crystal  case  method  remark  ionization potential [eV]
ScSbSe2Te  sheet  HSE06+D3(BJ)  doubtful  4.92